{"compound": "cubic iridium (Ir)", "space_group": "Fm-3m", "system": "F randomly substituted for Ir, c = 12.0/100 per lattice site, no phonons, direction-averaged", "method": "PBEsol + Kubo-Greenwood", "remark": "the lattice partly rebuilt itself on relaxing", "residual (zero-temperature) resistivity [μΩ cm]": 54.9, "ratio of residual resistivity ρ_0 to defect content [μΩ cm per % of sites]": 4.6}
{"compound": "zinc blende boron monoarsenide", "system": "Ge substitutional on B (Ge_B), total magnetic moment 0 μB for q = +1 and 1 μB for q = 0", "method": "DFT-HSE06", "offset ΔQ of the potential energy curve minima for charge states +1 and 0 [amu^½ Å]": 0.37, "max. atomic displacement, +1/0 [angstrom]": 0.02}
{"compound": "clean (10-10)-oriented GaN surface", "system": "Al atom (bonded to 2 C, and to N of the surface) of intact adsorbed AlMe3, 1.01 nm⁻² coverage", "method": "r²SCAN ΔSCF on r²SCAN+rVV10 geometries", "remark": "not checked against measurements; partly dissociated, with a bond stretched by over 18%; at best metastable, as a reacted form is lower", "Al 2p3/2 binding energy shift relative to Al bonded to 3 C in gas-phase trimethylaluminum [eV]": -0.80, "initial state contribution to the Al 2p3/2 XPS shift relative to Al bonded to 3 C in trimethylaluminium vapour [eV]": 0.83, "final-state term of the Al 2p3/2 CLS (total minus initial-state part) relative to Al bonded to 3 C in gaseous AlMe3 [eV]": -1.63}
{"compound": "Ru(acac)3* + O* → Ru(acac)2* + CH3C(O)2CHC(CH3)O* on Ru(10-11)", "system": "acac: acetylacetonate", "method": "harmonic transition-state theory on RPBE//rev-vdW-DF2", "remark": "close to its periodic image, so may depend on the cell's size; the saddle is only one stage's, and another may be higher; the barrier may be far too high, as the path may not begin at the reactant's lowest pose; DFT didn't follow the whole path", "common logarithm of the rate constant of the forward reaction in s⁻¹ per site, at 200 °C and unit coverages": -4.5, "common logarithm of the rate constant of the forward reaction in s⁻¹ per site, at 300 °C and unit coverages": -1.3, "common logarithm of the rate constant of the forward reaction in s⁻¹ per site, at 400 °C and unit coverages": 0.9}
{"compound": "rutile SnO2", "space_group": "P42/mnm", "system": "Ru on Sn's site, net spin 3 μB at charge +1 and 2 μB at charge 0", "method": "DD-r²SCAN", "remark": "such values missed their lab check", "Franck–Condon relaxation energy in charge state +1 after a vertical transition from charge state 0 [eV]": 0.71, "mean number of phonons emitted (Huang–Rhys factor) on relaxing in charge state +1 from the charge 0 geometry": 14, "effective phonon energy at charge +1, +1/0 configuration coordinate [meV]": 42, "Franck–Condon relaxation energy in charge state 0 after a vertical transition from charge state +1 [eV]": 0.73, "mean number of phonons emitted (Huang–Rhys factor) on relaxing in charge state 0 from the charge +1 geometry": 14, "effective phonon energy at charge 0, +1/0 configuration coordinate [meV]": 43}
{"compound": "aqueous half-reaction [Cu(C6H6NO6)(H2O)2]⁻ + e⁻ ⇌ [Cu(C6H6NO6)(H2O)]²⁻ + H2O", "system": "ligand, in any protonation state: nitrilotriacetate", "method": "PBE0-D3(BJ)/SMD//B3LYP-D4 with 12 explicit outer waters", "remark": "the method's mean absolute error on like measurements is 0.19 V", "standard-state reduction potential referenced to SHE [V]": -0.33}
{"compound": "GaAl3P4", "space_group": "P-43m", "system": "Ag on Al's site, an ordered alloy", "method": "DFT-HSE06", "emission linewidth at 300 K for electron capture by the -1 charge state [eV]": 0.24}
{"compound": "thermal ALD of ZrAl3 from ZrF4 followed by AlI3 and then H2 on the Al-terminated D023 ZrAl3(110) surface", "system": "doses: 10 Pa for 2 s then 100 Pa for 10 s then 100 Pa for 10 s, with 5 s purges", "method": "a mean-field microkinetic model on optB88-vdW//rev-vdW-DF2 (worse than guessing on published processes)", "remark": "this model missed its lab check; saturation is unsure, as dense layers rebuild the surface; no growth of ZrAl3, with solid ZrI3 favoured; that may be false, as this functional puts deposition too far uphill", "net growth per cycle (GPC) of Al at 100 °C [atoms/nm²]": -0.014, "net growth per cycle (GPC) of Zr at 100 °C [atoms/nm²]": 0.00}
{"compound": "Al(111) with no preadsorbed species", "system": "band of the antisymmetric Mo-F stretch of F bonded to Al and Mo (mixed with the motion of the slab's own bonds; 2 modes per cell) at the reacting site after the step MoF6 → MoF5* + F*, 1.1 nm² surface cell", "method": "DFT-PBEsol", "remark": "the product may have lower forms", "average length of the bonds undergoing the stretching vibration [angstrom]": 2.136}
{"compound": "hydrogen-passivated Si0.5Ge0.5(100)-2×1 surface (one H on each dimer atom)", "system": "surface Si atom (bonded to Si and 2 Ge, and to Si of the adsorbate; level with the adsorbate-free surface's top heavy atom) beside the adsorbed product of the step Si-H* + SiH3(NiPr2) → Si-SiH3* + HNiPr2, 0.82 nm⁻² coverage", "method": "r²SCAN on r²SCAN+rVV10 geometries", "remark": "one random arrangement of the alloy; the product may have lower forms", "Bader charge on Si in the ground state [e]": 0.15, "Bader charge on core-ionised Si, counting the hole's positive charge [e]": -1.09}
{"compound": "amorphous Si2N2O with surface concentrations [NH2] = 1.7 nm⁻², [OH] = 3.4 nm⁻² and [NH] = 3.4 nm⁻²", "system": "etch step (*N)(*O)2SiF + HF(g) + HF(g) → (*N)(*O)SiF2 + *OH + HF(g) (HF breaking the Si-O back bond, with a second HF as the proton's relay), at the Si initially bonded to F (1.59 Å), O (1.62 Å), O (1.62 Å) and N (1.70 Å), breaking its 1.62 Å bond, 1.18 nm² cell", "method": "r²SCAN+rVV10", "remark": "one patch of a glass that a learned potential made; one site of one small amorphous model; the surface is metastable, as it has a lower form", "Si-F distance at the transition state (a bond that the reaction forms) [Å]": 2.04, "F-H distance at the transition state (a bond that the reaction forms) [Å]": 1.17, "O-H distance at the transition state (a bond that the reaction forms) [Å]": 1.00, "transition-state F-H bond length, shorter of the two bonds broken [angstrom]": 1.10, "F···H distance in the TS, longer of the two bonds that break [angstrom]": 1.59, "scissile Si–O bond length in the transition structure [angstrom]": 1.75}
{"compound": "amorphous In-Ga-Zn oxide (In:Ga:Zn = 1:4:1)", "system": "O atom (neighbours Ga at 1.83 Å (which has 4 O), Ga at 1.86 Å (3 O), Ga at 1.89 Å (4 O); 4.01 Å from the defect) at an O vacancy holding one H (charge 0; as H on metal; the missing O was bonded to 1 In, 1 Ga and 1 Zn; nearest metals Zn at 2.3 Å, Ga at 2.4 Å, In at 2.6 Å, Ga at 2.9 Å and Zn at 3.1 Å)", "method": "DFT-r2SCAN", "remark": "a learned potential made the glass; this form is never the stable one in HSE06", "s-projected atomic spin population (PAW sphere) [electrons]": 0.007, "p-electron spin moment of the atom within its PAW sphere [electrons]": 0.065}
{"compound": "diamond(111), with one H on each top C atom, after replacing 4.6 H per nm² by Cl", "system": "removal of one surface atom as CCl2(g), 0.88 nm² supercell", "method": "HSE06//r²SCAN+rVV10", "remark": "not checked against measurements; an upper bound", "E_removal (easiest site found, any ligands from the surface) [eV]": 10.04}
{"compound": "HCl-induced Sn–O bond scission in SnF3-OSi(OH)3 (a cluster representing tin silicate) in water", "system": "3 additional explicit water molecules, 1 M preassociated etchant, incoming ligand binds to the metal first", "method": "ωB97M-V/C-PCM//B3LYP-D4", "remark": "this method missed its lab check; includes the metal's uptake of water; the metal may hold too few waters; forms with a further bridge, which can be much lower, were left out", "Gibbs free energy of the product complex relative to the separated reactants at 25 °C [kJ/mol]": -139.0}
{"compound": "acidic Zr–O hydrolysis (cluster: Zr(OH)3-OZr(OH)3, model for: ZrO2, etchant: aq. H3O⁺)", "system": "explicit solvation by 4 extra waters, 1 molar etchant, hydrolytic mechanism", "method": "LC-ωPBE-D3(BJ)/SMD//B3LYP-D4", "remark": "this method missed its lab check; includes the metal's uptake of water; the metal may hold too few waters; forms with a further bridge, which can be much lower, were left out", "reactant-complex free energy at 25 °C, referenced to the free reactants [kJ/mol]": -124.5, "relative Gibbs free energy of the Zr–O cleavage TS at 25 °C (separated reactants = 0) [kJ/mol]": -71.2, "Gibbs free energy of the product complex relative to the separated reactants at 25 °C [kJ/mol]": -106.4}
{"compound": "zinc blende carborundum", "system": "Be substitutional on Si (Be_Si), 3C polytype, charge -1, spin 1/2, about C3v symmetry, nucleus: Si with 4 C at 1.88 to 1.89 Å, 3.47 Å from the atom with the most spin, mean of 3 alike", "method": "DD-PBE0 on HSE06 geometries", "remark": "the isotropic part lacks core polarization", "²⁹Si Fermi contact term [MHz]": 3.03, "axial spin-dipolar term b of the ²⁹Si A-tensor (A∥ = a_iso + 2b) [MHz]": -0.30}
{"compound": "In-Ga-Zn oxide (amorphous, 1:1:4 metal atomic ratio)", "system": "Zn atom (bonded to 4 O; to 5 O without the defect; 3.60 Å from the defect) at interstitial H (charge -1; as H on metal; nearest metals Zn at 1.6 Å, Zn at 1.7 Å, Ga at 3.0 Å, Ga at 3.1 Å and Zn at 3.6 Å)", "method": "DFT-r2SCAN", "remark": "such values missed their lab check; a learned potential made the glass; usually not the lowest form at this charge", "⁶⁷Zn quadrupolar coupling constant C_Q [MHz]": 22.7, "EFG tensor asymmetry": 0.57}
{"compound": "w-Al0.67Sc0.33N(0001) capacitor (Pt(111) electrodes, shorted, V = 0)", "system": "8 cation planes thick, ordered alloy with zigzag chains of the rarer cation, fcc Pt strained to fit the film, single domain, with In in place of all the outermost cations at its top interface, polarized toward the top interface", "method": "PBEsol on r²SCAN+rVV10 geometries", "remark": "not checked against measurements; a band edge is near the Fermi level in r2SCAN+rVV10, so carriers may spill into the film", "top-interface CBO shift from the stoichiometric-interface value [eV]": 1.00}
{"compound": "cubic TiRu", "space_group": "Pm-3m", "system": "Pd substitutional on Ru (Pd_Ru)", "method": "RPBE on r²SCAN geometries", "remark": "not checked against measurements", "dissolution energy of Pd with elemental bulk Pd and Ru as reference states [eV]": 0.79}
{"compound": "(111) surface of copper, initially bare, with 4.6 fluorine atoms added per square nanometer", "system": "recoil ejection of Cu from the surface, kick along the outward normal to Cu, 9 Cu-Cu and 1 Cu-F bonds to the surface, 1.45 Å below the highest atom, 0.66 nm² cell at 0 K, one trajectory at 5.57 eV recoil", "method": "r²SCAN molecular dynamics", "remark": "may be off, as the trajectory didn't conserve energy well", "magnetic moment from the spin density inside the Cu's atomic spheres at a simulation time of 126.94 fs [μ_B]": 0.23, "magnetic moment from the spin density inside the Cu's atomic spheres at a simulation time of 162.9 fs [μ_B]": 0.29}
{"compound": "gas-phase reaction MoH2Cp2 + Si(NH2)4 → MoH(NHSi(NH2)3)Cp2 + H2", "system": "second reactant: a molecular model of an amino group; surface modeled: silicon nitride", "method": "transition-state theory with Eckart tunneling on ωB97M-V//ωB97X-D3(BJ)", "remark": "not checked against measurements", "log10 rate constant (cm3 molecule-1 s-1, 100 °C, high-P limit)": -55.0, "log10 rate constant (cm3 molecule-1 s-1, 200 °C, high-P limit)": -46.5, "log10 rate constant (cm3 molecule-1 s-1, 300 °C, high-P limit)": -41.0, "log10 rate constant (cm3 molecule-1 s-1, 400 °C, high-P limit)": -37.1}
{"compound": "the reaction HfH(NH)Cl* → HfHCl* + NH* on Hf/N-terminated HfN(100)", "method": "RPBE//rev-vdW-DF2", "activation energy (E_a) relative to the adsorbed reactant state [eV]": 2.36}
{"compound": "EtOH adsorbed on bare amorphous HfO2", "system": "coverage 0.84 per nm², reacted: split into C2H5O (on Hf) and H (on O), 1 O-H bond opened", "method": "r²SCAN+rVV10", "remark": "not checked against measurements; one small patch, and a learned potential made the glass; other products may be lower", "reactive adsorption energy relative to the gas-phase molecule (negative = exothermic) [eV]": -2.11}
{"compound": "the reaction CO2* → CO* + O* on Al-terminated Ni2Al3(10-11)", "method": "harmonic transition-state theory on rev-vdW-DF2", "remark": "this method missed its lab check on barriers", "log10 k_f(200 °C) in s⁻¹": 6.2, "log10 k_f(300 °C) in s⁻¹": 7.4, "log10 k_f(400 °C) in s⁻¹": 8.3, "log10(k_rev/s⁻¹) at 300 °C, per site at unit coverages": -1.1, "log10 of the reaction probability per incident gas molecule at 300 °C": 0.0}